Task: estimate the DFT-r2SCAN result for a (120)-oriented InCd2LiSe4 surface [Pmn2_1, No. 31].
Answer: surface formation energy 0.3 J/m2

Q: What does DFT-r2SCAN give for a (110)-oriented Zn2PtTi surface [Fm-3m, No. 225]?
A: The surface formation energy is 1.6 J/m2.

Task: estimate the DFT-PBEsol result for a (310)-oriented TiHf2Si2 surface [P4/mbm, No. 127].
Answer: surface formation energy 2.4 J/m2

Task: estimate the DFT-r2SCAN result for a (001)-oriented aluminium trifluoride surface [C2/m, No. 12].
Answer: surface formation energy 0.0 J/m2

Task: estimate the DFT-r2SCAN result for a (10-12)-oriented La3TeS2 surface [P-3m1, No. 164].
Answer: surface formation energy 0.5 J/m2

Task: estimate the r²SCAN+rVV10 result for the (001) surface of Mg3Pt5 [Cmmm].
Answer: surface formation energy 2.0 J/m2

Q: What does DFT-r2SCAN give for a (103)-oriented SnAlFe6 surface [P4/mmm, No. 123] (remark: perhaps lowered by a distortion)?
A: The surface formation energy is 1.9 J/m2.

Task: estimate the DFT-r2SCAN result for a (10-11)-oriented ordered Zr0.25Ti0.75 surface [P6_3/mmc, No. 194].
Answer: surface formation energy 2.1 J/m2

Q: What does DFT-r2SCAN give for the (110) surface of Ta4MoSb4 [I4/m]?
A: The surface formation energy is 0.7 J/m2.

Task: estimate the r²SCAN+rVV10 result for a (01-11)-oriented AlSrSiH surface [P3m1, No. 156] (remark: may be polar).
Answer: surface formation energy 1.1 J/m2

Task: estimate the DFT-r2SCAN result for the (112) surface of Y2Ge5 [Pmmn].
Answer: surface formation energy 0.8 J/m2

Q: What does DFT-r2SCAN give for a (100)-oriented RuAuTe4 surface [P2/m, No. 10]?
A: The surface formation energy is 0.4 J/m2.

Q: What does DFT-r2SCAN give for a (101)-oriented BaTiAs2O8 surface [C2/m, No. 12]?
A: The surface formation energy is 0.6 J/m2.

Task: estimate the DFT-r2SCAN result for a (100)-oriented Mg2AgF5 surface [Cmcm, No. 63].
Answer: surface formation energy 0.6 J/m2

Task: estimate the DFT-r2SCAN result for a (111)-oriented MgSr2TeO6 surface [C2/m, No. 12].
Answer: surface formation energy 1.4 J/m2

Q: What does r²SCAN+rVV10 give for the (20-1) surface of PdTe7Se32 [P1] (remark: may be polar)?
A: The surface formation energy is 0.2 J/m2.

Q: What does r²SCAN+rVV10 give for a (100)-oriented SnTi2O6 surface [P4_2/mnm, No. 136]?
A: The surface formation energy is 1.3 J/m2.

Q: What does DFT-r2SCAN give for a (111)-oriented AlNi2Sc surface [Fm-3m, No. 225] (no spin)?
A: The surface formation energy is 1.9 J/m2.

Q: What does DFT-r2SCAN give for a (10-11)-oriented phi-Al10Mn3 surface?
A: The surface formation energy is 1.5 J/m2.

Q: What does r²SCAN+rVV10 give for the (130) surface of Bi2TeS5 [Cmcm] (remark: perhaps lowered by a distortion)?
A: The surface formation energy is 0.2 J/m2.

Q: What does DFT-r2SCAN give for the (103) surface of Nb5W3 [P4/mmm]?
A: The surface formation energy is 2.8 J/m2.

Task: estimate the DFT-r2SCAN result for a (111)-oriented SnIn4S4 surface [Pa-3, No. 205] (remark: perhaps lowered by a distortion).
Answer: surface formation energy 0.6 J/m2

Task: estimate the r²SCAN+rVV10 result for a (30-31)-oriented WC-type niobium(III) nitride surface.
Answer: surface formation energy 3.3 J/m2

Task: estimate the DFT-r2SCAN result for a (11-21)-oriented Zn6Au4La surface [P-6m2, No. 187].
Answer: surface formation energy 1.1 J/m2